Crystal  Symmetry  Case  Theory  Remark  γ_surf [J/m2]
CuSe2  Pnnm  (010) surface  r2SCAN meta-GGA  -  0.24
Ta2Os  P4/nmm  (001) surface  r2SCAN meta-GGA  -  2.42
LiMgHf2Al2 (111) surface  P-4m2, tetragonal  -  DFT (PBE)  -  1.10
Heusler LiNi2Sn (110) surface  -  NM calculation  r2SCAN+rVV10  -  1.33
YZr2Mo6  P-3m1  (0001) surface  DFT (PBE)  -  1.86
Y4Sb3  I-43d  (100) surface, another cut  DFT (PBE)  -  0.93
LiYPtSb  F-43m  (111) surface  r2SCAN meta-GGA  -  0.31
AlB2-type zirconium diboride (11-20) surface  P6/mmm, hexagonal  -  r2SCAN+rVV10  -  3.87
LaAl2Ge2 (10-12) surface  P-3m1, trigonal  -  DFT (PBE)  -  0.72
rutile-type ruthenium dioxide (100) surface  -  -  DFT (PBE)  -  1.35
NaAlSi  P4/nmm  (001) surface  r2SCAN+rVV10  -  0.35
marcasite-type osmium diantimonide (101) surface  -  -  r2SCAN+rVV10  -  1.49
YbAu2 (110) surface  I4/mmm, tetragonal  -  r2SCAN+rVV10  -  1.07
CaPtZn (100) surface  Pnma, orthorhombic  -  r2SCAN meta-GGA  -  1.04
BaY2PtO5  P4/mbm  (101) surface  r2SCAN meta-GGA  -  1.34
TiNiSi-type TiPtGe (112) surface  -  -  r2SCAN meta-GGA  -  1.63
Rb3Au7 (110) surface  Cmmm, orthorhombic  -  DFT (PBE)  -  0.32
CaBeSi  P63/mmc  (10-12) surface  r2SCAN meta-GGA  -  1.18
Heusler Rh2CuSn (331) surface  -  -  DFT (PBE)  -  1.67
CsNi2Se2  I4/mmm  (101) surface  DFT (PBE)  perhaps lowered by a distortion  0.23
ThCu2Si2 (116) surface  I4/mmm, tetragonal  -  r2SCAN+rVV10  -  1.77
alpha-pentatantalum trisilicide (101) surface  I4/mcm, tetragonal  -  r2SCAN+rVV10  -  2.63
NdPaN2Se (201) surface  P2/m, monoclinic  -  r2SCAN meta-GGA  -  0.81
KIr2P2 (001) surface  I4/mmm, tetragonal  -  r2SCAN+rVV10  -  0.52
Tl3AgO2F4 (10-2) surface  P21/m, monoclinic  -  r2SCAN+rVV10  -  0.51
CePa2 (10-10) surface  P6/mmm, hexagonal  -  DFT (PBE)  -  1.29
ThAuPb (110) surface  F-43m, cubic  -  r2SCAN meta-GGA  -  0.85
BaSn2 (0001) surface  P-3m1, trigonal  -  DFT (PBE)  -  0.57
ThOsSi3  I4mm  (213) surface  r2SCAN meta-GGA  -  1.68
Ba3Ir2Ga (011) surface  Cm, monoclinic  -  r2SCAN meta-GGA  -  0.47
Bi2InS4Cl (001) surface  C2/m, monoclinic  -  vdW-DF3-opt2  -  0.39
BaLa2Rh3Si3 (001) surface  Pmmn, orthorhombic  -  r2SCAN+rVV10  -  0.43